{"compound": "rhombohedral AgCo", "space_group": "#166", "method": "PBE", "N(E) within ~0.4 eV of E_F [states/eV per atom]": 1.060, "DOS spin polarization near E_F [%]": -70.63, "largest single-site spin moment (m_max) [μ_B]": 1.766}
{"compound": "trigonal Ce2O3 (dicerium trioxide)", "space_group": "#164", "system": "(0001) surface, slab thickness = 11.9 Å", "method": "PBEsol", "work function Φ [eV]": 2.62, "expt.": "Ce2O3 (phase not stated): work function = 3.21 eV (1700 K, effective work function, thermionic emission)"}
{"compound": "rock-salt columbium carbide", "system": "substitutional nitrogen on the carbon site (N_C), 6.25% N-doped", "method": "PBEsol", "length of lattice vector a [Å]": 4.447, "avg. dopant–NN distance (6 neighbors) [Å]": 2.274, "volume change per atom [%]": -0.225}
{"compound": "orthorhombic GaNi2Sb", "space_group": "#31", "system": "(1 0 0) surface, slab thickness = 7.3 Å", "method": "PET-OMat-S (machine-learned potential)", "specific surface energy [J/m2]": 0.99}
{"compound": "monoclinic ordered Ga0.4Al0.6As0.8Sb0.2", "space_group": "#8", "system": "substitutional cadmium on the gallium site (Cd_Ga) (site 1 of 2), 1 in every 6 substituted", "method": "LAK", "computed maximum bandgap in the neighbourhood of the Fermi energy [eV]": 1.050, "computed energy gap between occupied and unoccupied states [eV]": 0.000}
{"compound": "orthorhombic Sb2S3 (diantimony trisulfide)", "space_group": "#62", "system": "free-standing 2D crystal, thickness of 2 layers", "method": "PBE+D3(BJ)", "average nearest-neighbor distance ⟨d_NN⟩ [Å]": 2.529, "vertical height h between the lowest and highest atoms [Å]": 10.46, "average interlayer distance d [Å]": 5.634}
{"compound": "zinc-blende ZnTe", "system": "substitutional arsenic on the tellurium site (As_Te), 12.5% As-doped", "method": "PBE", "length of lattice vector a [Å]": 6.096, "avg. dopant–NN distance (4 neighbors) [Å]": 2.447, "volume change per atom [%]": -3.241}
{"compound": "L12 Au3Pd", "method": "PBE", "N(E) within ~0.4 eV of E_F [states/eV per atom]": 0.384, "Voigt–Reuss–Hill shear modulus [GPa]": 23.12, "VRH Young's modulus [GPa]": 65.90, "enthalpy of mixing ΔH_mix with respect to pure Fm-3m palladium and Fm-3m gold [meV per atom]": -74.39, "ν (Hill average)": 0.425, "polycrystalline P-wave velocity [km/s]": 3.256}
{"compound": "rock-salt sodium bromide", "space_group": "#225", "system": "substitutional sulfur on the bromine site (S_Br), 1 in every 16 substituted", "method": "optB88-vdW", "net spin magnetic moment per cell [μ_B]": 1, "largest single-site spin moment (m_max) [μ_B]": 0.788}
{"compound": "rhombohedral MnNi", "space_group": "#166", "system": "(10-10) surface, slab thickness = 6.3 Å", "method": "PBE", "remark": "doubtful", "computed E_g [eV]": 0.00, "expt.": "bulk MnNi (L1_0, P4/mmm): band gap = 0 eV (a metal, no gap)"}
{"compound": "monoclinic ordered In0.75Ga0.25N", "space_group": "#6", "system": "substitutional aluminum on the gallium site (Al_Ga), 1 in every 4 substituted", "method": "HSE03", "computed maximum bandgap in the neighbourhood of the Fermi energy [eV]": 0.998, "computed energy gap between occupied and unoccupied states [eV]": 0.998}
{"compound": "O1-cobalt(IV) oxide", "method": "LDA", "average Fermi velocity [10⁵ m/s]": 1.524}
{"compound": "MoAsF", "space_group": "R3m", "system": "sheet, 2 layers", "method": "LDA", "remark": "doubtful", "E_vac − E_CBM [eV]": 5.56}
{"compound": "BaTa2O6", "space_group": "Pbam", "system": "(100) surface, 9.1 Å film", "method": "PBE", "ionization energy [eV]": 5.58}
{"compound": "AlBP2", "space_group": "P-4m2", "method": "LDA", "remark": "doubtful", "orientationally averaged electronic relative permittivity ε_r,∞": 10.18, "n_avg (long-wavelength limit, mean over directions)": 3.191}
{"compound": "rhombohedral diantimony triselenide", "space_group": "#166", "system": "free-standing 2D crystal, 1-layer", "method": "PBE+D3(BJ)", "energy of cleavage [J/m2]": 0.42}
{"compound": "rhombohedral B2NP", "space_group": "#160", "system": "(11-20) surface, slab thickness = 7.2 Å", "method": "PW91", "E_vac − E_CBM [eV]": 4.75}
{"compound": "tetragonal GaZr2", "space_group": "#140", "system": "substitutional germanium on the gallium site (Ge_Ga), 12.5% Ge-doped", "method": "r2SCAN", "N(E) within ~0.4 eV of E_F [states/eV per atom]": 0.861}
{"compound": "monoclinic SnHfSe4", "space_group": "#12", "method": "PBE+D3(BJ)", "m_h* (harmonic average over directions) [m_e]": 0.351}
{"compound": "B1 zinc monoxide", "system": "substitutional hydrogen on the oxygen site (H_O), 6.25% H-doped", "method": "PBEsol", "length of lattice vector a [Å]": 4.282, "avg. dopant–NN distance (6 neighbors) [Å]": 2.171, "volume change per atom [%]": 1.183}
{"compound": "rhombohedral Sb2Te3 (diantimony tritelluride)", "space_group": "#166", "system": "free-standing 2D crystal, thickness of 2 layers", "method": "PBE+D3", "E_vac − E_CBM [eV]": 4.24}
{"compound": "orthorhombic NiCoFe2", "space_group": "#47", "method": "EAM (force field)", "B_0 [GPa]": 140}
{"compound": "orthorhombic GaTeCl", "space_group": "#58", "system": "free-standing 2D crystal, thickness of 3 layers", "method": "r2SCAN+D3(BJ)", "energy of cleavage [J/m2]": 0.25}
{"compound": "InSbSe3", "system": "P substituting for Se (next to 3 Sb) in a sheet, 16.7% P", "method": "PBE", "vertical height h between the lowest and highest atoms [Å]": 6.835, "avg. dopant–NN distance (3 neighbors) [Å]": 2.645, "areal strain based on area per atom [%]": -4.187}
{"compound": "layered perovskite dipotassium nickel tetrafluoride", "method": "AM05", "largest single-site spin moment (m_max) [μ_B]": 1.511, "expt.": "ordered moment = 2 μB (K2NiF4 type, for Ni)"}
{"compound": "cubic In (indium metal)", "space_group": "#217", "system": "substitutional magnesium impurity (Mg_In) (site 1 of 4), 1 in every 29 substituted", "method": "LDA", "remark": "doubtful: it includes the strain energy of another functional's geometry", "substitution energy [eV]": -0.11}
{"compound": "SrMn2P2", "space_group": "P-3m1", "method": "PBEsol", "length of lattice vector a [Å]": 3.772, "c-axis lattice parameter [Å]": 7.053, "D_calc [g cm⁻³]": 4.958, "average nearest-neighbor distance ⟨d_NN⟩ [Å]": 2.384, "minimum nearest-neighbour distance [Å]": 2.227}
{"compound": "Pt3Al", "space_group": "P4/mbm", "system": "Sn substituting for Al, 25% Sn", "method": "PBEsol", "remark": "doubtful: the average over energy may be far from the value at the Fermi level itself, and can even change the other way", "N(E) within ~0.4 eV of E_F [states/eV per atom]": 0.509}
{"compound": "tetragonal ordered Mo0.5W0.5S3", "space_group": "#103", "method": "r2SCAN+D3(BJ)", "remark": "doubtful", "m_h* (harmonic average over directions) [m_e]": 1.410}
{"compound": "α-quartz SiO2", "space_group": "P3221", "system": "Ge substituting for Si, 1 in 9", "method": "r2SCAN", "remark": "doubtful: it includes the strain energy of another functional's geometry", "substitution energy [eV]": 4.10}
{"compound": "hexagonal NbSeTe", "space_group": "#187", "method": "PBE", "remark": "doubtful", "N(E) within ~0.4 eV of E_F [states/eV per atom]": 0.806}
{"compound": "monoclinic Co4ZrCaSi4", "space_group": "#12", "system": "(0 1 0) surface, slab thickness = 3.8 Å", "method": "PW91", "N(E) within ~0.2 eV of E_F [states/eV per atom]": 1.075}